{"compound": "Zr3TiFe4H4", "space_group": "Fmm2", "method": "r²SCAN", "remark": "doubtful", "mean distance to the nearest neighbour [Å]": 1.916, "lattice constant a [Å]": 6.384, "lattice constant b [Å]": 9.175, "lattice constant c [Å]": 9.246, "mean distance from Ti to its 4 nearest neighbours [Å]": 2.261, "mean distance from Zr to its 4 nearest neighbours [Å]": 2.308}
{"compound": "Ba2GeNAs(010)", "space_group": "P21/m", "system": "8.4 Å slab", "method": "HSE", "mean distance to the nearest neighbour [Å]": 2.320, "distance between the film's outermost nuclei [Å]": 6.976, "shortest distance between two atoms [Å]": 1.755}
{"compound": "Ho2CF2", "space_group": "P-3m1", "system": "(11-20) surface, 7.2 Å film", "method": "GGA-PBEsol", "mean distance to the nearest neighbour [Å]": 2.247, "distance between the film's outermost nuclei [Å]": 5.533, "shortest distance between two atoms [Å]": 2.185}
{"compound": "NiSe(101)", "space_group": "P42/mnm", "system": "9.3 Å slab", "method": "r²SCAN", "mean distance to the nearest neighbour [Å]": 2.267, "distance between the film's outermost nuclei [Å]": 7.915, "shortest distance between two atoms [Å]": 2.241}
{"compound": "Pb2Ti3O8(110)", "space_group": "C2/m", "system": "5.3 Å slab", "method": "HSE", "mean distance to the nearest neighbour [Å]": 1.907, "distance between the film's outermost nuclei [Å]": 3.283, "shortest distance between two atoms [Å]": 1.763}
{"compound": "BaCaCdAsBi(100)", "space_group": "Cmc21", "system": "9.1 Å slab", "method": "r²SCAN", "mean distance to the nearest neighbour [Å]": 2.898, "distance between the film's outermost nuclei [Å]": 7.699, "shortest distance between two atoms [Å]": 2.600}
{"compound": "HfGe(001)", "space_group": "Fm-3m", "system": "10.7 Å slab", "method": "r²SCAN", "mean distance to the nearest neighbour [Å]": 2.662, "distance between the film's outermost nuclei [Å]": 8.511, "shortest distance between two atoms [Å]": 2.619}
{"compound": "CsRbCd2P2(11-20)", "space_group": "P-3m1", "system": "8.8 Å slab", "method": "HSE", "mean distance to the nearest neighbour [Å]": 2.795, "distance between the film's outermost nuclei [Å]": 7.945, "shortest distance between two atoms [Å]": 2.391}
{"compound": "Fe3B(010)", "space_group": "Pnma", "system": "16.3 Å slab", "method": "GGA-PBEsol", "mean distance to the nearest neighbour [Å]": 2.040, "distance between the film's outermost nuclei [Å]": 15.46, "shortest distance between two atoms [Å]": 2.014}
{"compound": "Au3Cu", "system": "(0001) thin film, approximately 12 Å in thickness, {0001}-oriented in the parent hexagonal frame, palladium in place of the outermost gold", "method": "GGA-PBEsol", "mean distance to the nearest neighbour [Å]": 2.700, "height between the outermost atoms [Å]": 9.084, "distance from a replaced site to the nearest atom of the rest of the film [Å]": 2.685}
{"compound": "Fe4Co4PtNi(010)", "space_group": "Amm2", "system": "7.2 Å slab", "method": "GGA-PBEsol", "mean distance to the nearest neighbour [Å]": 2.435, "distance between the film's outermost nuclei [Å]": 5.565, "shortest distance between two atoms [Å]": 2.389}
{"compound": "Pt2AuZn6(010)", "space_group": "C2/m", "system": "5.7 Å slab", "method": "r²SCAN", "mean distance to the nearest neighbour [Å]": 2.611, "distance between the film's outermost nuclei [Å]": 3.977, "shortest distance between two atoms [Å]": 2.572}